Simulation summary

At the r²SCAN+rVV10//rev-vdW-DF2 level, the reaction IrCp(CO)2* → Ir(cyclo[CCHCHCHCH])(CO)2* + H* on Ir(111) (remark: the same calculation in rev-vdW-DF2 missed its lab check) shows a reaction barrier measured from the adsorbed reactant of 0.62 eV and a transition-state energy relative to the gas-phase reactant of -3.46 eV.
According to r²SCAN+rVV10//rev-vdW-DF2, SiH₃OCH(CH₂N(CH₃)₂)(CH₃)* → SiH₂OCH(CH₂N(CH₃)₂)(CH₃)* + H* on the Ni-terminated δ-Ni₂Si(100) surface (b < a < c) (remark: the same calculation in rev-vdW-DF2 missed its lab check; it probably has a faster way to split) has a reaction barrier measured from the adsorbed reactant of 0.01 eV and a transition-state energy relative to the gas-phase reactant of -3.52 eV.
According to r²SCAN+rVV10//rev-vdW-DF2, SiI* → I* + Si* on Mo(110) (remark: the same calculation in rev-vdW-DF2 missed its lab check; the saddle is mainly another motion than the bond's breaking) has a reaction barrier measured from the adsorbed reactant of 0.15 eV.
According to rev-vdW-DF2, the reaction Ta(NH2)Cl* → Ta(NH)Cl* + H* on N-terminated ε-TaN(10-11) (remark: this method missed its lab check) has a reaction barrier measured from the adsorbed reactant of 0.86 eV.